First-principles data

Co(C2H4)Cl adsorbed on Co(0001) | rev-vdW-DF2 | Co–Cl bond distance in the adsorbate 2.20 Å
Co(tmeda)Cl adsorbed on Al/Co-terminated CoAl(110), tmeda: tetramethylethylenediamine | rev-vdW-DF2 (remark: some starts fell apart, so it may be short-lived) | Co–Cl bond distance in the adsorbate 2.31 Å